According to rev-vdW-DF2, a nanosheet of 3R-WS₂ (R3m) (2 layers) (remark: doubtful) has an electron affinity of 3.98 eV. At the GGA-PBEsol level, BaTl2 (P63/mmc) shows a lattice constant a of 5.244 Å, a lattice constant c of 8.292 Å, a density of 9.185 g/cm³, a mean distance to the nearest neighbour of 3.236 Å and a shortest distance between two atoms of 3.118 Å.